DFT results

tetragonal ZrRh5Al4(110) in P4/mmm, no. 123, 8.4 Å film by DFT (PBEsol) → surface energy per unit area 2.17 J/m²
monoclinic Cs3IrF6(010) in C2/m, no. 12, 6.4 Å film by DFT (PBEsol) → surface energy per unit area 0.21 J/m²
orthorhombic TaW3(010) in Immm, no. 71, 4.5 Å film by DFT (r2SCAN) → surface energy per unit area 3.28 J/m²
rhombohedral BaZn2Al(11-20) in R-3m, no. 166, 8.8 Å film by GAM (remark: doubtful: it includes the strain energy of another functional's geometry) → surface energy per unit area 0.64 J/m²
monoclinic LaY5Sb6(010) in C2/m, no. 12, 19.6 Å film by DFT (PBEsol) → surface energy per unit area 1.18 J/m²
rhombohedral Ga4BP4Sb(11-20) in R3m, no. 160, 7.6 Å film by GAM (remark: doubtful: it includes the strain energy of another functional's geometry) → surface energy per unit area 0.22 J/m²
hexagonal FeNi2(10-10) in P-62m, no. 189, 17.6 Å film by PET-OMat-S (machine-learned potential) → surface energy per unit area 2.17 J/m²
cubic V3Ir(110) in Fm-3m, no. 225, 4.2 Å film by MACE-MPA-0 (machine-learned potential) → surface energy per unit area 2.39 J/m²
half-Heusler ScNiBi(110), 4.4 Å film by DFT (PBEsol) → surface energy per unit area 1.25 J/m²
hexagonal SrNi3Ge2(10-10) in P6_3/mmc, no. 194, 6.9 Å film by hybrid DFT (HSE06) (remark: doubtful: it includes the strain energy of another functional's geometry) → surface energy per unit area 1.58 J/m²
hexagonal HfMoAs(10-10) in P-62m, no. 189, 18.3 Å film by DFT (PBEsol) → surface energy per unit area 2.26 J/m²
RbKBrI in P4/mmm, (110) surface, 13.8 Å film by DFT (r2SCAN) → surface energy per unit area 0.11 J/m²
MgIn8 in I4/mmm, (001) surface, 7.3 Å film by DFT (PBEsol) → surface energy per unit area 0.41 J/m²
Ca2Cr3O8 in C2/m, (110) surface, 10.2 Å film by DFT (r2SCAN) (remark: doubtful: it includes the strain energy of another functional's geometry) → surface energy per unit area 0.87 J/m²
hexagonal Sc2HfB6(10-10) in P6/mmm, no. 191, 18.8 Å film by DFT (PBEsol) → surface energy per unit area 3.35 J/m²
tetragonal SrMgPd2Ga(100) in I-4m2, no. 119, 4.2 Å film by mBEEF (remark: doubtful: it includes the strain energy of another functional's geometry) → surface energy per unit area 0.84 J/m²